## CaIn5Zn [P4/mmm, no. 123]
r2SCAN meta-GGA results
interband ε2 (0.5 eV): 96
interband ε2 (0.75 eV): 61
interband ε2 (1 eV): 43
interband ε2 (1.25 eV): 34
interband ε2 (1.5 eV): 29
interband ε2 (2 eV): 16

## Sc2RhZn16 [R3m]
r2SCAN meta-GGA results
interband ε2 (3 eV): 19
interband ε2 (5 eV): 7.6

## BaGeInMg2 [I4mm, no. 107]
r2SCAN meta-GGA results
interband ε2 (0.5 eV): 10
interband ε2 (0.75 eV): 8.4
interband ε2 (1 eV): 18
interband ε2 (1.25 eV): 22
interband ε2 (1.5 eV): 22
interband ε2 (2 eV): 19

## Al3Au2IrZr3 [P-62m, no. 189]
r2SCAN meta-GGA results
interband ε2 (0.5 eV): 38
interband ε2 (0.75 eV): 35
interband ε2 (1 eV): 33
interband ε2 (1.25 eV): 24
interband ε2 (1.5 eV): 27
interband ε2 (2 eV): 21

## Ag2F5 [C2/c]
r2SCAN meta-GGA results
interband ε2 (0.5 eV): 11
interband ε2 (0.75 eV): 15
interband ε2 (1 eV): 14
interband ε2 (1.25 eV): 10
interband ε2 (1.5 eV): 7.1
interband ε2 (2 eV): 3.9

## Zr9Mo4B [P63/mmc]
r2SCAN meta-GGA results
interband ε2 (3 eV): 20
interband ε2 (5 eV): 10

## Cu2Pt3Rh [P4/mmm, no. 123]
r2SCAN meta-GGA results
interband ε2 (3 eV): 13
interband ε2 (5 eV): 4.8

## AsBaPt3 [Cmcm, no. 63]
r2SCAN meta-GGA results
interband ε2 (3 eV): 14
interband ε2 (5 eV): 6.2

## V2Mo [I4/mmm]
r2SCAN meta-GGA results
interband ε2 (0.5 eV): 62
interband ε2 (0.75 eV): 58
interband ε2 (1 eV): 36
interband ε2 (1.25 eV): 29
interband ε2 (1.5 eV): 29
interband ε2 (2 eV): 28

## Ga2NiRh [P4/mmm, no. 123]
r2SCAN meta-GGA results
interband ε2 (0.5 eV): 26
interband ε2 (0.75 eV): 23
interband ε2 (1 eV): 13
interband ε2 (1.25 eV): 12
interband ε2 (1.5 eV): 11
interband ε2 (2 eV): 13

## Al2Ca3Sn2 [Immm, no. 71]
r2SCAN meta-GGA results
interband ε2 (0.5 eV): 4.8
interband ε2 (0.75 eV): 7.4
interband ε2 (1 eV): 10
interband ε2 (1.25 eV): 11
interband ε2 (1.5 eV): 9.5
interband ε2 (2 eV): 19

## AuNbNiTi [P4mm, no. 99]
r2SCAN meta-GGA results
interband ε2 (0.5 eV): 10
interband ε2 (0.75 eV): 34
interband ε2 (1 eV): 40
interband ε2 (1.25 eV): 27
interband ε2 (1.5 eV): 28
interband ε2 (2 eV): 32

## HfLa2Pt2Zr [Ibam, no. 72]
r2SCAN meta-GGA results
interband ε2 (0.5 eV): 22
interband ε2 (0.75 eV): 17
interband ε2 (1 eV): 16
interband ε2 (1.25 eV): 19
interband ε2 (1.5 eV): 21
interband ε2 (2 eV): 19

## Ag3La4Pt [Pmm2, no. 25]
r2SCAN meta-GGA results
interband ε2 (3 eV): 7.6
interband ε2 (5 eV): 5.0

## Al2La3Zn9 [Immm, no. 71]
r2SCAN meta-GGA results
interband ε2 (3 eV): 12
interband ε2 (5 eV): 7.1

## Cu4LaPd [F-43m, no. 216]
r2SCAN meta-GGA results
interband ε2 (0.5 eV): 77
interband ε2 (0.75 eV): 38
interband ε2 (1 eV): 39
interband ε2 (1.25 eV): 29
interband ε2 (1.5 eV): 21
interband ε2 (2 eV): 19